At the DFT (LDA) level, PtMgSb (space group F-43m, #216) (same cell size and shape as YPtSb) shows a density of states within about 0.2 eV of the Fermi energy of 0.425 states/eV per atom and a mean Fermi velocity ⟨vF⟩ of 7.600 10⁵ m/s.

At the DFT (LDA) level, L12 Rh3Hf shows a density of states within about 0.2 eV of the Fermi energy of 0.892 states/eV per atom and a mean Fermi velocity ⟨vF⟩ of 4.334 10⁵ m/s.

According to DFT-PBEsol, ordered Zr0.5Hf0.5NbN2 (space group P-6m2, #187) has a density of states within about 0.2 eV of the Fermi energy of 0.362 states/eV per atom, a G_Hill of 173.6 GPa, a modulus of elasticity (Hill average) of 437.1 GPa, a single-crystal elastic constant C11 of 549.6 GPa, a single-crystal elastic constant C12 of 184.5 GPa and a single-crystal elastic constant C13 of 163.2 GPa.

According to DFT (LDA), Ru2Si (space group P-62m) has a density of states within about 0.2 eV of the Fermi energy of 0.744 states/eV per atom.

According to DFT-PBEsol, AlMoWTi (space group F-43m, #216) has a density of states within about 0.2 eV of the Fermi energy of 1.030 states/eV per atom, a mean Fermi velocity ⟨vF⟩ of 2.516 10⁵ m/s, a G_Hill of 44.94 GPa, a modulus of elasticity (Hill average) of 125.7 GPa, a single-crystal elastic constant C11 of 221.2 GPa and a single-crystal elastic constant C12 of 197.4 GPa.

According to optB88-vdW, Ti3AlC (space group Pm-3m) has a density of states within about 0.2 eV of the Fermi energy of 0.624 states/eV per atom.

According to DFT-PBE, Cu (space group Fm-3m) has a density of states within about 0.2 eV of the Fermi energy of 0.309 states/eV per atom and a mean Fermi velocity ⟨vF⟩ of 10.78 10⁵ m/s.

According to DFT (r2SCAN), fcc metallic silver ((001) biaxial strain, ε = -1.5%) has a density of states within about 0.2 eV of the Fermi energy of 0.255 states/eV per atom, a mean Fermi velocity ⟨vF⟩ of 14.78 10⁵ m/s, a Drude ħω_p (rms average over x, y and z) of 9.397 eV, an in-plane Drude plasma frequency of 9.394 eV, a Drude plasma energy ħω_p along the c axis of 9.403 eV and a ρ × λ (directional average) of 8.424 10⁻¹⁶ Ω m². In the lab, unstrained Ag (Fm-3m) shows a plasma energy of 9.1 eV (300 K, infrared Drude fit) and a plasma energy of 9.2 eV (Drude plasma energy).

At the DFT-PBEsol level, WRuN (space group P4/nmm, #129) (same cell size and shape as ZrWN) shows a density of states within about 0.2 eV of the Fermi energy of 0.925 states/eV per atom.

At the DFT (r2SCAN) level, Ti2CGe MAX phase (space group P63/mmc) (+1.5% uniaxial strain along [0001]) (remark: doubtful) shows a density of states within about 0.2 eV of the Fermi energy of 0.393 states/eV per atom.

At the DFT-PBEsol level, diamond cubic elemental tin shows a density of states within about 0.2 eV of the Fermi energy of 0.072 states/eV per atom.

At the DFT (r2SCAN) level, AgAl3 (space group Pm-3m) shows a density of states within about 0.2 eV of the Fermi energy of 0.323 states/eV per atom.

According to DFT (r2SCAN), purple plague (gold dialuminide) (space group Fm-3m, #225) has a density of states within about 0.2 eV of the Fermi energy of 0.293 states/eV per atom, a mean Fermi velocity ⟨vF⟩ of 11.23 10⁵ m/s, a Drude ħω_p (rms average over x, y and z) of 7.700 eV and a ρ × λ (directional average) of 10.21 10⁻¹⁶ Ω m².

At the LAK level, Ta2ZrC3 (space group P-3m1, #164) shows a density of states within about 0.2 eV of the Fermi energy of 0.271 states/eV per atom.

At the optB88-vdW level, gamma-TiAl (space group P4/mmm) shows a density of states within about 0.2 eV of the Fermi energy of 0.907 states/eV per atom, a mean Fermi velocity ⟨vF⟩ of 3.638 10⁵ m/s, a Drude ħω_p (rms average over x, y and z) of 4.813 eV, an in-plane Drude plasma frequency of 5.020 eV, a Drude plasma energy ħω_p along the c axis of 4.371 eV and a ρ × λ (directional average) of 8.893 10⁻¹⁶ Ω m².

According to WC, Rh2CaSi2 (space group I4/mmm, #139) has a density of states within about 0.2 eV of the Fermi energy of 0.314 states/eV per atom.